Simulation summary

With HISS, we obtain for H_i near the interface of In0.5Ga0.5As grown pseudomorphically on InP(001) (3.4 Å into the InP layer from interface 1, coordination 1 P (q = +1) and 1 In (q = -1)) (remark: one site in one model; one charge is only metastable; its depth differs with its charge; the same calculation in HSE06 missed its lab check) an E_t − E_v (+1/0), In0.5Ga0.5As of 1.38 eV and an E_t − E_v (+1/-1), In0.5Ga0.5As of 1.04 eV.